Calculated properties

r2SCAN meta-GGA run on Cs2SnGeBr6 [P4/mmm, no. 123], 1/1 superlattice (remark: doubtful: the gap is so narrow that the bands may be inverted) finished: direction-averaged hole mass mh (harmonic mean) = 0.045 m_0
DFT (PBE) run on In2AlGaO6 [R3, no. 146], 1/1 superlattice (remark: doubtful) finished: direction-averaged hole mass mh (harmonic mean) = 1.709 m_0
r2SCAN meta-GGA run on La2Br3Cl3 [P-6], 1 + 1 superlattice (remark: doubtful) finished: direction-averaged hole mass mh (harmonic mean) = 1.104 m_0
SCAN run on tetragonal KNbO3 (remark: doubtful) finished: direction-averaged hole mass mh (harmonic mean) = 1.528 m_0
r2SCAN meta-GGA run on ordered InI0.5Br0.5 [Amm2, no. 38], 1/1 superlattice finished: direction-averaged hole mass mh (harmonic mean) = 0.302 m_0
TPSS run on LaScAl2O6 [P4/mmm, no. 123], 1/1 superlattice finished: direction-averaged hole mass mh (harmonic mean) = 0.839 m_0
PBEsol+D3(BJ) run on K4Cl2IBr [P2/m, no. 10], 1/1 superlattice (remark: doubtful) finished: direction-averaged hole mass mh (harmonic mean) = 1.232 m_0
DFT (PBEsol) run on HfGeZr2O8 [P1, no. 1], 2/2 superlattice (remark: doubtful) finished: direction-averaged hole mass mh (harmonic mean) = 2.442 m_0